DFT results

mBJ run on tetragonal KCuCl2 (I-42d) finished: mean electron effective mass = 0.51 m_e
HSE06 run on cubic KBaAs (F-43m) finished: mean electron effective mass = 0.24 m_e
r2SCAN run on SrCdO2 (P3121) finished: mean electron effective mass = 0.38 m_e
PBEsol run on tetragonal RbNa2BN2 (I4/mmm) finished: mean electron effective mass = 0.39 m_e
HSE06 run on tetragonal Pb3GeSe4 (P4/mmm) finished: mean electron effective mass = 0.15 m_e
rev-vdW-DF2 run on NaZnTeH (R-3m) (remark: doubtful) finished: mean electron effective mass = 0.30 m_e
r2SCAN run on monoclinic Pb4Sn2S3Se3 (C2/m) (remark: doubtful: the gap is so narrow that the bands may be inverted) finished: mean electron effective mass = 0.12 m_e
TASK run on trigonal Mg4SnSiO8 (P3m1) finished: mean electron effective mass = 0.59 m_e
TASK run on rhombohedral NaIrS2 (R-3m) finished: mean electron effective mass = 0.49 m_e
AM05 run on Ba2AgAuO4 (C2/m) finished: mean electron effective mass = 0.67 m_e
HSE06 run on rhombohedral Rb2KAu3Bi2 (R-3m) finished: mean electron effective mass = 0.37 m_e
PBEsol run on NaAg2Cl3 (Immm) finished: mean electron effective mass = 0.33 m_e